Simulation summary

hybrid DFT (HSE06) gives a Si vacancy in 3C-SiC (3C polytype, charge -1, spin 3/2, about Td symmetry, nucleus: C with 4 Si at 1.88 to 1.91 Å, 2.96 Å from the atom with the most spin, mean of 12 alike) an isotropic ¹³C hyperfine coupling constant of 4.83 MHz, an axial component b of the carbon-13 hyperfine tensor (A∥ = a + 2b) of 1.20 MHz, a Voronoi atomic spin population ρ of 0.031 electrons, a local s-channel spin population (PAW-sphere projection) of 0.003 electrons and a spin-up minus spin-down p occupation in the atom's PAW sphere of 0.017 electrons.